Crystal & Symmetry & System & Method & Remark & Result \\
\hline
rutile SnO2 & P42/mnm & Zn on Sn's site next to a vacancy of O, charge +1, spin 1/2, about Cs symmetry & r2SCAN on HSE06 geometries & - & spin population summed over all O atoms 1.02 electrons; spin population summed over all Sn atoms -0.02 electrons; spin population summed over all Zn atoms -0.01 electrons \\
cubic Y₂O₃ & Ia-3 & Zn_Y, charge +1, spin 1, on the Y site with 6 O at a mean 2.28 Å, about C2 symmetry & DD-PBE0 on HSE06 geometries & a lower, rearranged state exists & spin population summed over all O atoms 2.06 electrons; spin population summed over all Y atoms -0.05 electrons; spin population summed over all Zn atoms -0.01 electrons \\
antiferrodistortive SrTiO₃ & - & W_Ti, charge +1, spin 1/2, about C1 symmetry & DFT-HSE06 & some of the distortion may be the host's own & spin population summed over all O atoms 0.13 electrons; spin population summed over all Sr atoms 0.02 electrons; spin population summed over all Ti atoms 0.42 electrons; spin population summed over all W atoms 0.44 electrons \\
monoclinic ZrO2 & P21/c & Ru on Zr's site, charge -3, spin 1/2, about C1 symmetry & DFT-HSE06 & this charge is never the stable one & spin population summed over all O atoms 0.12 electrons; spin population summed over all Ru atoms 0.93 electrons; spin population summed over all Zr atoms -0.05 electrons \\